Calculated properties

At the DFT (PBEsol) level, tetragonal AlCu3 in P4/mmm shows a calculated band gap of 0.00 eV. At the r2SCAN+D3(BJ) level, tetragonal AgCuAsO4 in I-4 ([100]–[001] shear strain: +3%) shows a largest on-site spin moment of 0.655 μ_B, an elastic strain energy of 0.828 meV atom⁻¹ and a σ_shear of 0.672 GPa. At the r2SCAN+D3(BJ) level, Zr2PbAsTe2 in P-4m2 shows a heat of formation of -0.80 eV per atom. At the PET-MAD-S 1.6+D3(BJ) (machine-learned potential) level, trigonal Se (under 2 GPa) shows an average lattice thermal conductivity at room temperature of 3.043 W m⁻¹ K⁻¹, a lattice thermal conductivity κ⊥ (normal to c) at room temperature of 1.740 W m⁻¹ K⁻¹, a lattice thermal conductivity κL along c at room temperature of 5.649 W m⁻¹ K⁻¹ and an average lattice thermal conductivity of the isotopically pure crystal at room temperature of 3.093 W m⁻¹ K⁻¹. As measured, Se (P3121) at ambient pressure has a thermal conductivity of 4.5 W/(m K) (along c, 300 K). As measured, Se (gray, P3121) at ambient pressure has a thermal conductivity of 1.31 W/(m K) (in the basal plane, 300 K). As measured, Se (hexagonal, P3121) at ambient pressure has a thermal conductivity of 2.04 W/(m K) (298 K). According to DFT (r2SCAN), hexagonal SrTe in P63/mmc (under 3 GPa) (remark: without LO-TO splitting) has a highest-frequency Γ mode without LO–TO splitting of 177 cm^-1. At the r2SCAN+D3(BJ)-ATM level, cubic YHfPdCu in F-43m shows a near-Fermi-level density of states (DOS, window half-width ≈ 0.2 eV) of 0.681 states/eV per atom and an average electron speed at the Fermi level of 3.883 10⁵ m/s. According to rVV10, monoclinic BiIn2SbTe6 in Pm (-3% equibiaxial strain in (001)) has a near-Fermi-level density of states (DOS, window half-width ≈ 0.2 eV) of 0.144 states/eV per atom, an elastic strain energy of 11.73 meV atom⁻¹ and an average of the two in-plane principal stresses (tension taken as positive) of -1.920 GPa. According to DFT (r2SCAN), B11 TiAu in P4/nmm has a room-temperature resistivity of 16.1 μΩ-cm. According to DFT (PBEsol), trigonal TiTaHfRu3 in P3m1 has a frequency of the lowest Γ-point optical mode (negative values denote imaginary frequencies) of 130.0 cm^-1, a phonon-limited in-plane resistivity ρab at room temperature of 22.96 μΩ-cm, a c-axis resistivity due to electron-phonon scattering at room temperature of 19.06 μΩ-cm, an e-ph coupling constant of 0.399 and a mean free path le of conduction electrons at room temperature of 9.555 nm. According to DFT (r2SCAN), AgGaSTe in Cc (remark: doubtful) has a mean high-frequency relative permittivity of 8.086 and an isotropically averaged refractive index n(λ → ∞) of 2.844. At the AM05 level, monoclinic In3GaAs3Sb in Cm (remark: doubtful: it includes the strain energy of another functional's geometry) shows a heat of formation of -0.19 eV per atom. According to PET-OMAD-S+D3(BJ) (machine-learned potential), orthorhombic BaYAgTe3 in Cmcm has a heat of formation of -1.26 eV per atom. At the DFT (r2SCAN) level, cubic La7Tl in Fm-3m shows a cell volume per atom of 34.1 Å³ per atom. At the DFT (r2SCAN) level, orthorhombic VCr3B2 in Fmm2 (+0.8% uniaxial deformation along [001]) shows a frequency of the lowest Γ-point optical mode (negative values denote imaginary frequencies) of -142.6 cm^-1. At the hybrid DFT (HSE06) level, monoclinic Al3Se2S2 in C2/m shows a calculated band gap of 0.00 eV. At the hybrid DFT (HSE06) level, tetragonal ZrTiAg in I4mm (+2% uniaxial deformation along [100]) shows a cell volume per atom of 19.3 Å³ per atom. At the DFT (r2SCAN) level, chalcopyrite MgSiP2 in I-42d ([100]–[001] shear strain: +2.25%) shows a mean nearest-neighbour distance of 2.321 angstrom, a shortest Si–X distance (X in the first shell) of 2.246 angstrom and a distance from Si to its farthest first-shell neighbor of 2.261 angstrom. At the PET-OMat-S (machine-learned potential) level, tetragonal ZrSnO4 in I-4m2 (+2.4% equibiaxial strain in (001), other strain components zero) shows a frequency of the lowest Γ-point optical mode (negative values denote imaginary frequencies) of 127.2 cm^-1. According to hybrid DFT (HSE06), Y5Mg in P-6m2 has a B0 of 38 GPa. According to DFT (PBEsol), α-WO3 in P4/nmm has a frequency of the lowest Γ-point optical mode (negative values denote imaginary frequencies) of -170.4 cm^-1. At the DFT (PBEsol) level, tetragonal Au4Cd2Sn3BiSb2 in I-42m shows a heat of formation of -0.10 eV per atom. At the SOGGA11 level, monoclinic Ni4AgSb in C2/m shows a near-Fermi-level density of states (DOS, window half-width ≈ 0.2 eV) of 1.095 states/eV per atom. At the PET-MAD-S 1.6 (machine-learned potential) level, orthorhombic SrCa2SSe2 in Immm (-2.4% equibiaxial strain in (001)) shows an elastic strain energy of 10.37 meV atom⁻¹ and an average of the two in-plane principal stresses (tension taken as positive) of -2.709 GPa. According to BLYP, tetragonal Y3PtZn2 in P4/mmm has a near-Fermi-level density of states (DOS, window half-width ≈ 0.2 eV) of 0.667 states/eV per atom.